Computed values

Calculations on the α-quartz O2Si(0001) surface (7.3 Å thin film) with LDA yield an electron affinity of 5.06 eV. Measurements on O2Si (amorphous) find an electron affinity of 0.9 eV (298 K).
With r2SCAN, we obtain for the (110) surface of zinc-blende GaP (F-43m) (7.8 Å film) an electron affinity of 4.10 eV. When the (110) surface of GaP (F-43m) is measured, the electron affinity is 3.45 eV (single crystal, (110) face, cleaved surface, approximate preliminary value, photoemission).
Calculations on the MgO2Zn(11-20) surface (#160) (8.1 Å thin film) with PBEsol yield an electron affinity of 3.63 eV.
With HSE06, we obtain for an atomically thin sheet of Sb2Se2SnTe2 (#160) (1-layer-thick film) (remark: doubtful) an electron affinity of 4.35 eV.
Calculations on the ilmenite MgO3Ti(0001) surface (18.7 Å thin film) with HSEsol yield an electron affinity of 1.47 eV.
Calculations on an atomically thin sheet of ILiO4 (#88) (5L) with PBEsol+D3 yield an electron affinity of 6.83 eV.
Calculations on the AgIO4(100) surface (#121) (13.0 Å thin film) with HSE06 (remark: doubtful: the step to a band edge, which was taken from another method's bands, may not hold here) yield an electron affinity of 6.20 eV.
With PBEsol, we obtain for the zincblende CdO(110) surface (5.5 Å thin film) an electron affinity of 4.77 eV.